Calculated properties

[PBE] In4Th3 (R-3, #148): V/N = 28.8 Å³/atom
[G₀W₀@r²SCAN (with r²SCAN's spin-orbit coupling added)] Mo2Tl2O7 (P-1, #2): theoretical lowest direct G₀W₀ quasiparticle gap including SOC = 4.96 eV, lowest direct bandgap relative to the fundamental bandgap (one-shot GW with spin-orbit interaction) = 0.00 eV
[PBEsol] TlPtK (Pnma, #62): ω_log = 7.1 meV, λep⟨(ħω)²⟩ = 20 meV²
[PBE] LiGeBr3 (R-3, #148): net magnetization = 0.00 μB per atom
[r2SCAN] Ir5Fe (P4/mmm, #123): V/N = 13.9 Å³/atom
[r²SCAN with spin-orbit coupling] InPb3S3Br (P3m1, #156): VBM spin splitting (r2SCAN) = 0.000 meV, αR (VBM, r2SCAN) = 0.39 eV Å, r2SCAN share of the spin texture along one axis near the VBM = 50 %, spin splitting at the bottom of the conduction band with the r2SCAN meta-GGA = 89 meV, r2SCAN Rashba coefficient αR at the CBM = 1.53 eV Å
[r2SCAN] In3SrGe (I4mm, #107): V/N = 27.7 Å³/atom
[HSE06] SnCuSc (P6_3mc, #186): crystal density = 6.56 g/cm3, ΔE vs. competing phases = -116 meV per atom